Relaxed structures from a DFT study of the Ga vacancy at the Ga core of the 30° Shockley partial in GaP (F-43m)

They can include metastable forms and reference structures, such as a clean host or a free molecule. Learned potentials proposed many of the starting structures, and made any amorphous part.

The defect in the dipole's cell (Ga287P288, charge -3), relaxed in r2SCAN:
575
Lattice="20.6184 -18.908 0.9328 19.5518 18.908 -0.8187 0 0 15.4207" pbc="T T T"
P 12.011 9.046 -0.343
Ga 27.624 9.828 -0.276
P 16.532 5.897 -0.174
Ga 25.44 6.672 -0.197
P 18.738 9.036 -0.156
P 25.411 9.031 -0.201
Ga 14.252 9.825 -0.223
Ga 20.966 9.819 -0.15
P 14.282 12.192 -0.198
P 21.068 2.741 -0.067
Ga 16.599 3.538 -0.111
Ga 23.284 3.527 -0.092
P 23.221 5.889 -0.145
Ga 18.763 6.676 -0.144
P 20.968 12.179 -0.116
Ga 16.523 12.976 -0.125
Ga 23.19 12.965 -0.144
P 23.212 15.323 -0.071
Ga 21.179 0.377 0.044
P 16.591 15.336 -0.042
Ga 18.832 16.145 -0.017
P 12.474 -0.445 0.141
Ga 14.633 0.391 0.052
Ga 25.807 -2.759 0.229
Ga 12.504 -2.815 0.278
P 28.154 -6.677 0.388
P 30.419 -3.453 0.388
Ga 10.325 -6.064 0.451
Ga 30.384 -5.844 0.48
P 10.351 -3.747 0.456
P 8.073 -6.738 0.571
Ga 5.865 -2.783 0.689
Ga 32.683 -2.703 0.827
P 5.908 -0.407 0.823
Ga 3.76 0.441 0.928
P 39.644 -0.4 1.059
Ga 37.44 0.413 1.119
P 32.867 -0.357 1.23
P 4.055 2.783 1.153
Ga 6.321 3.557 1.22
P 6.377 5.912 1.317
Ga 33.165 3.607 1.439
P 33.204 5.954 1.477
Ga 8.624 6.666 1.5
P 9.217 -0.603 1.616
P 10.987 2.697 1.625
P 30.951 2.885 1.609
Ga 28.761 6.728 1.61
P 28.745 9.076 1.632
Ga 10.878 9.857 1.558
Ga 13.214 3.53 1.733
P 13.161 5.892 1.659
P 26.558 5.902 1.723
Ga 15.398 6.679 1.739
P 15.384 9.042 1.717
Ga 24.301 9.813 1.736
P 17.723 2.746 1.841
P 24.403 2.746 1.838
Ga 19.947 3.528 1.849
Ga 26.612 3.537 1.775
P 19.883 5.889 1.792
Ga 22.107 6.671 1.783
P 22.079 9.032 1.773
Ga 17.618 9.824 1.769
P 17.635 12.186 1.804
P 24.295 12.171 1.766
Ga 19.865 12.976 1.822
P 28.884 -0.394 1.881
Ga 24.529 0.381 1.933
P 19.918 15.336 1.903
Ga 22.145 16.141 1.885
P 22.465 -9.758 2.032
P 15.653 -0.406 2.033
P 22.32 -0.409 1.971
Ga 11.309 0.374 1.994
Ga 17.866 0.386 1.99
P 18.017 -16.133 2.118
Ga 20.238 -15.296 2.085
P 20.309 -12.954 2.145
Ga 18.148 -9.093 2.099
Ga 20.353 -5.948 2.069
P 20.231 -3.561 2.107
Ga 15.794 -2.771 2.129
Ga 22.449 -2.778 2.097
Ga 15.874 -12.172 2.21
Ga 22.532 -12.067 2.178
P 15.883 -9.821 2.247
P 18.096 -6.708 2.179
P 24.756 -6.713 2.201
P 13.58 -3.567 2.222
P 26.965 -3.547 2.196
Ga 29.188 -2.718 2.236
Ga 30.936 0.626 2.24
Ga 24.673 -9.101 2.254
Ga 13.63 -5.932 2.26
Ga 26.971 -5.92 2.283
Ga 9.196 -2.892 2.307
P 29.271 -9.863 2.39
Ga 11.427 -9.079 2.37
P 11.411 -6.727 2.399
P 31.527 -6.668 2.442
Ga 6.961 -5.96 2.511
P 6.977 -3.608 2.562
Ga 7.218 0.397 2.63
Ga 33.775 -5.911 2.652
P 33.836 -3.548 2.735
Ga 36.1 -2.77 2.826
P 2.733 -0.401 2.86
Ga 0.535 0.422 2.916
P 36.338 -0.413 3.028
Ga 34.144 0.369 3.126
P 7.5 2.712 3.133
P 34.251 2.757 3.325
Ga 32.102 6.722 3.422
Ga 9.777 3.448 3.477
Ga 29.885 3.695 3.547
P 9.773 5.836 3.459
P 29.858 6.019 3.54
P 12.013 9.044 3.512
Ga 12.007 6.664 3.561
Ga 14.251 9.829 3.633
Ga 27.636 9.833 3.577
P 14.351 2.74 3.703
P 27.724 2.756 3.696
Ga 16.589 3.528 3.749
P 16.527 5.89 3.682
P 23.228 5.891 3.708
Ga 18.759 6.673 3.713
Ga 25.446 6.681 3.656
P 18.74 9.035 3.698
P 25.416 9.041 3.654
Ga 20.968 9.822 3.704
P 14.275 12.197 3.66
P 20.979 12.184 3.737
Ga 16.516 12.976 3.734
Ga 23.205 12.974 3.71
Ga 27.795 0.368 3.824
P 21.073 2.743 3.786
Ga 23.287 3.528 3.76
P 16.574 15.336 3.823
P 23.258 15.338 3.78
Ga 18.813 16.141 3.843
P 19.002 -0.405 3.911
P 25.601 -0.41 3.901
Ga 14.481 0.386 3.93
Ga 21.209 0.379 3.888
P 21.333 -16.127 4.005
Ga 23.572 -15.317 4.023
Ga 21.494 -9.096 4.027
Ga 19.126 -2.773 4.015
P 12.234 -0.421 4.038
Ga 16.909 -15.333 4.061
P 16.971 -12.976 4.127
P 23.636 -12.973 4.094
Ga 19.203 -12.172 4.077
P 19.218 -9.821 4.1
P 21.405 -6.711 4.082
Ga 16.986 -5.931 4.09
Ga 23.628 -5.937 4.11
P 16.908 -3.56 4.055
P 23.581 -3.563 4.054
Ga 12.45 -2.777 4.136
Ga 25.803 -2.769 4.087
Ga 25.869 -12.188 4.172
P 25.916 -9.829 4.181
Ga 14.774 -9.06 4.174
P 14.752 -6.701 4.173
P 28.163 -6.672 4.238
P 30.436 -3.448 4.237
P 12.549 -9.844 4.27
Ga 28.143 -9.055 4.297
Ga 10.27 -5.906 4.314
Ga 30.395 -5.84 4.331
P 10.227 -3.512 4.326
P 8.065 -6.719 4.426
Ga 5.939 -2.786 4.537
P 6.189 -0.422 4.632
Ga 32.722 -2.733 4.668
Ga 31.006 0.624 4.722
Ga 3.941 0.406 4.752
P 39.581 -0.402 4.931
Ga 37.38 0.411 5.002
P 4.091 2.76 5
P 33.058 -0.412 5.074
Ga 6.345 3.537 5.061
P 6.395 5.898 5.162
Ga 33.188 3.613 5.275
P 33.213 5.959 5.332
Ga 8.638 6.663 5.349
P 30.989 2.871 5.425
Ga 10.889 9.859 5.416
P 10.945 2.671 5.505
P 13.15 5.875 5.519
Ga 28.756 6.736 5.49
P 28.742 9.081 5.496
Ga 13.194 3.505 5.598
Ga 26.603 3.541 5.612
P 19.884 5.889 5.646
P 26.554 5.905 5.578
Ga 15.39 6.669 5.594
Ga 22.108 6.67 5.635
P 15.382 9.035 5.57
P 22.077 9.03 5.628
Ga 17.617 9.819 5.623
Ga 24.299 9.809 5.592
P 24.29 12.166 5.626
P 29.061 -0.343 5.726
P 17.728 2.746 5.693
P 24.396 2.744 5.694
Ga 19.951 3.527 5.702
P 17.637 12.181 5.655
Ga 19.868 12.974 5.672
P 19.924 15.335 5.747
Ga 22.151 16.142 5.725
P 15.674 -0.411 5.83
P 22.298 -0.413 5.842
Ga 17.88 0.386 5.812
Ga 24.499 0.379 5.815
Ga 20.229 -15.324 5.944
P 18 -16.134 5.978
P 20.296 -12.971 6.014
Ga 22.534 -12.177 6.023
P 22.544 -9.823 6.048
Ga 18.122 -9.057 6.034
P 18.075 -6.693 6.042
Ga 20.311 -5.931 6.005
P 13.582 -3.571 6.043
P 20.23 -3.559 5.965
P 26.989 -3.525 6.049
Ga 15.794 -2.776 5.968
Ga 22.452 -2.779 5.962
Ga 11.182 0.364 6.044
Ga 15.882 -12.175 6.069
P 15.882 -9.821 6.101
Ga 24.78 -9.062 6.096
P 24.778 -6.69 6.069
Ga 13.634 -5.934 6.099
Ga 27.01 -5.899 6.139
Ga 29.222 -2.684 6.084
P 29.285 -9.866 6.248
Ga 11.426 -9.082 6.194
P 11.414 -6.731 6.191
P 31.527 -6.667 6.3
Ga 6.954 -5.971 6.378
Ga 9.164 -2.888 6.375
Ga 33.773 -5.907 6.517
P 6.953 -3.624 6.456
P 33.824 -3.543 6.614
Ga 36.084 -2.759 6.694
P 2.765 -0.399 6.651
Ga 0.561 0.416 6.725
Ga 7.086 0.411 6.685
P 36.269 -0.398 6.926
Ga 34.057 0.426 7.048
P 7.464 2.737 7.012
P 9.16 -0.596 7.062
P 34.238 2.789 7.192
Ga 9.756 3.465 7.347
P 9.767 5.846 7.319
Ga 32.096 6.727 7.278
Ga 29.893 3.592 7.382
P 29.875 5.952 7.385
Ga 12.006 6.666 7.418
P 12.018 9.045 7.369
Ga 27.622 9.829 7.435
P 27.707 2.772 7.541
P 16.532 5.898 7.536
Ga 25.439 6.672 7.514
P 25.409 9.031 7.51
Ga 14.257 9.825 7.488
P 14.283 12.192 7.513
Ga 27.873 0.415 7.619
P 14.374 2.739 7.556
P 21.068 2.739 7.643
Ga 16.599 3.54 7.6
Ga 23.284 3.526 7.618
P 23.22 5.888 7.565
Ga 18.763 6.676 7.567
P 18.738 9.036 7.555
Ga 20.965 9.819 7.56
P 20.968 12.179 7.594
Ga 16.524 12.976 7.585
Ga 23.19 12.964 7.567
P 23.213 15.323 7.64
P 25.661 -0.398 7.729
P 16.591 15.336 7.669
Ga 18.832 16.143 7.694
P 18.965 -0.408 7.773
Ga 14.633 0.391 7.763
Ga 21.18 0.375 7.754
P 21.341 -16.132 7.856
Ga 16.909 -15.334 7.928
Ga 23.583 -15.332 7.866
P 16.89 -3.553 7.914
P 23.592 -3.553 7.913
Ga 19.113 -2.775 7.883
Ga 25.819 -2.759 7.94
P 12.475 -0.445 7.852
P 16.968 -12.975 7.991
P 23.643 -12.979 7.952
Ga 19.2 -12.186 7.958
Ga 25.886 -12.207 8.018
P 19.208 -9.828 7.983
P 25.915 -9.84 8.043
Ga 14.768 -9.055 8.04
Ga 21.449 -9.061 7.984
P 14.733 -6.693 8.033
P 21.414 -6.694 7.964
Ga 16.965 -5.92 7.973
Ga 23.646 -5.923 7.987
Ga 12.504 -2.814 7.988
P 12.534 -9.823 8.123
Ga 28.15 -9.056 8.148
P 28.163 -6.674 8.099
P 30.422 -3.451 8.098
Ga 10.324 -6.061 8.161
Ga 30.396 -5.841 8.191
P 10.35 -3.745 8.167
P 8.072 -6.737 8.282
Ga 5.867 -2.787 8.399
Ga 32.687 -2.701 8.537
P 5.909 -0.412 8.534
Ga 3.761 0.432 8.638
P 39.644 -0.401 8.772
Ga 37.44 0.408 8.83
P 32.868 -0.355 8.94
P 4.06 2.772 8.866
Ga 6.327 3.548 8.929
P 6.384 5.905 9.032
Ga 33.167 3.607 9.153
P 33.205 5.955 9.188
Ga 8.632 6.663 9.211
P 9.218 -0.602 9.326
P 10.987 2.694 9.337
P 30.953 2.887 9.319
Ga 28.761 6.729 9.321
P 28.744 9.076 9.341
Ga 10.887 9.857 9.269
Ga 13.214 3.528 9.444
P 13.162 5.891 9.371
P 26.558 5.902 9.433
Ga 15.398 6.679 9.45
P 15.385 9.042 9.43
Ga 24.3 9.813 9.447
P 17.723 2.746 9.55
P 24.403 2.744 9.548
Ga 26.612 3.537 9.486
P 19.883 5.889 9.502
Ga 22.107 6.671 9.493
P 22.078 9.032 9.484
Ga 17.619 9.824 9.481
P 17.635 12.186 9.515
P 24.295 12.172 9.476
Ga 19.865 12.976 9.533
P 28.885 -0.393 9.592
Ga 24.53 0.38 9.647
Ga 19.947 3.527 9.56
P 19.918 15.336 9.614
Ga 22.145 16.141 9.596
P 15.653 -0.406 9.743
P 22.32 -0.411 9.683
Ga 11.311 0.372 9.706
Ga 17.866 0.387 9.701
P 18.014 -16.136 9.833
Ga 20.24 -15.326 9.804
P 20.234 -3.557 9.821
Ga 15.792 -2.771 9.848
Ga 22.456 -2.777 9.826
P 20.3 -12.974 9.881
Ga 15.877 -12.178 9.938
Ga 22.538 -12.184 9.895
P 22.542 -9.829 9.925
Ga 18.12 -9.057 9.939
P 18.076 -6.693 9.903
P 24.77 -6.698 9.937
Ga 20.313 -5.929 9.909
P 13.579 -3.566 9.933
P 26.967 -3.542 9.911
Ga 29.194 -2.716 9.949
P 15.88 -9.823 9.958
Ga 24.777 -9.068 9.967
Ga 13.629 -5.93 9.977
Ga 26.999 -5.91 10.003
Ga 9.196 -2.89 10.019
Ga 30.938 0.628 9.952
P 29.28 -9.865 10.105
Ga 11.426 -9.078 10.081
P 11.411 -6.726 10.109
P 31.528 -6.668 10.155
Ga 6.961 -5.959 10.223
P 6.977 -3.607 10.274
Ga 7.217 0.396 10.341
Ga 33.777 -5.91 10.363
P 33.836 -3.547 10.446
Ga 36.1 -2.77 10.538
P 2.734 -0.402 10.573
Ga 0.536 0.421 10.631
P 36.339 -0.413 10.74
Ga 34.145 0.369 10.838
P 7.499 2.711 10.847
P 34.251 2.757 11.037
Ga 32.103 6.722 11.137
Ga 9.776 3.447 11.188
P 9.772 5.835 11.172
P 29.858 6.019 11.249
P 12.012 9.043 11.226
Ga 29.885 3.695 11.258
Ga 12.007 6.663 11.273
Ga 14.25 9.829 11.345
Ga 27.635 9.834 11.287
P 14.351 2.739 11.414
P 27.724 2.756 11.406
P 16.527 5.89 11.393
P 23.228 5.892 11.418
Ga 18.759 6.673 11.423
Ga 25.446 6.682 11.366
P 18.74 9.035 11.41
P 25.416 9.041 11.363
Ga 20.968 9.822 11.415
P 14.275 12.197 11.372
P 20.979 12.184 11.448
Ga 16.516 12.977 11.445
Ga 23.205 12.975 11.421
Ga 27.795 0.369 11.536
P 21.073 2.743 11.495
Ga 16.589 3.527 11.459
Ga 23.287 3.529 11.471
P 16.575 15.337 11.534
P 23.257 15.339 11.491
P 19.002 -0.404 11.618
P 25.601 -0.41 11.613
Ga 14.481 0.386 11.643
Ga 21.209 0.38 11.603
Ga 18.813 16.143 11.555
P 21.333 -16.128 11.727
Ga 23.573 -15.319 11.732
Ga 19.127 -2.77 11.747
Ga 16.909 -15.333 11.781
P 16.971 -12.976 11.849
P 23.634 -12.976 11.828
Ga 19.203 -12.172 11.833
P 21.404 -6.71 11.845
P 16.909 -3.56 11.768
P 23.581 -3.562 11.776
Ga 12.451 -2.778 11.85
Ga 25.803 -2.769 11.807
P 12.235 -0.422 11.751
Ga 25.867 -12.188 11.879
P 19.218 -9.821 11.864
P 25.908 -9.829 11.911
Ga 14.775 -9.059 11.904
Ga 21.494 -9.096 11.939
P 14.751 -6.7 11.887
Ga 16.987 -5.929 11.853
Ga 23.627 -5.935 11.865
P 30.435 -3.448 11.95
P 12.549 -9.843 11.976
Ga 28.138 -9.054 12.004
P 28.161 -6.671 11.959
Ga 10.269 -5.906 12.026
Ga 30.394 -5.84 12.045
P 10.226 -3.512 12.037
P 8.064 -6.719 12.137
Ga 5.938 -2.783 12.249
P 6.189 -0.419 12.344
Ga 32.721 -2.733 12.379
Ga 31.005 0.623 12.434
Ga 3.941 0.413 12.463
P 39.581 -0.401 12.644
Ga 37.381 0.415 12.714
P 4.086 2.768 12.715
P 33.057 -0.413 12.784
Ga 6.339 3.546 12.77
P 6.385 5.905 12.876
Ga 33.186 3.613 12.989
P 33.211 5.958 13.043
P 30.987 2.87 13.136
Ga 8.628 6.666 13.058
Ga 10.877 9.859 13.125
P 10.943 2.671 13.217
P 13.149 5.875 13.23
Ga 28.756 6.736 13.2
P 28.743 9.081 13.204
Ga 13.192 3.505 13.309
Ga 26.604 3.542 13.322
P 26.554 5.906 13.288
Ga 15.389 6.669 13.304
Ga 22.108 6.67 13.346
P 15.381 9.034 13.281
P 22.078 9.03 13.338
Ga 17.617 9.819 13.334
Ga 24.299 9.809 13.302
P 24.29 12.166 13.337
P 29.06 -0.344 13.437
P 17.728 2.746 13.402
P 24.397 2.747 13.404
Ga 19.951 3.528 13.413
P 19.885 5.889 13.356
P 17.637 12.181 13.366
Ga 19.868 12.975 13.383
Ga 22.151 16.147 13.435
P 15.675 -0.411 13.54
Ga 17.881 0.385 13.523
Ga 24.498 0.382 13.528
P 19.925 15.335 13.458
P 22.299 -0.411 13.553
P 18.003 -16.132 13.693
Ga 20.228 -15.295 13.663
Ga 22.527 -12.061 13.739
P 20.228 -3.56 13.676
Ga 15.796 -2.776 13.686
Ga 22.445 -2.778 13.691
P 20.304 -12.953 13.75
Ga 15.88 -12.168 13.798
P 15.884 -9.818 13.814
Ga 24.662 -9.093 13.808
P 18.095 -6.706 13.766
P 24.761 -6.704 13.803
Ga 13.635 -5.936 13.817
Ga 20.353 -5.941 13.842
P 13.583 -3.572 13.755
P 26.986 -3.529 13.763
Ga 29.217 -2.686 13.796
Ga 11.179 0.363 13.755
P 22.444 -9.761 13.948
Ga 11.427 -9.082 13.905
Ga 18.151 -9.089 13.874
P 11.414 -6.732 13.9
Ga 26.979 -5.907 13.857
P 29.271 -9.864 13.959
P 31.524 -6.667 14.012
Ga 6.954 -5.97 14.089
Ga 9.162 -2.889 14.087
Ga 33.77 -5.907 14.228
P 6.951 -3.623 14.167
P 33.823 -3.543 14.325
Ga 36.083 -2.757 14.405
P 2.765 -0.394 14.362
Ga 0.562 0.427 14.436
Ga 7.086 0.418 14.396
P 36.269 -0.397 14.636
P 7.459 2.744 14.722
P 9.157 -0.597 14.773
Ga 34.055 0.425 14.759
P 34.236 2.784 14.903
P 9.762 5.85 15.028
Ga 32.095 6.728 14.989
Ga 9.752 3.469 15.057
Ga 29.892 3.593 15.093
P 29.874 5.952 15.096
Ga 12.001 6.667 15.127
Ga 27.872 0.418 15.328
P 14.374 2.739 15.266
P 27.708 2.774 15.251
P 25.663 -0.395 15.438
P 18.964 -0.404 15.483
P 21.341 -16.125 15.567
Ga 16.903 -15.325 15.639
Ga 23.574 -15.296 15.577
P 16.894 -3.555 15.624
P 23.595 -3.561 15.622
Ga 19.119 -2.772 15.592
P 16.975 -12.978 15.702
P 23.624 -12.955 15.662
Ga 25.858 -12.186 15.728
Ga 19.181 -12.067 15.669
P 19.405 -9.764 15.696
P 21.41 -6.902 15.667
P 14.738 -6.696 15.744
Ga 23.524 -5.951 15.694
Ga 16.979 -5.929 15.683
P 12.531 -9.824 15.833
P 25.884 -9.828 15.751
Ga 14.769 -9.061 15.751
Ga 28.112 -9.06 15.857
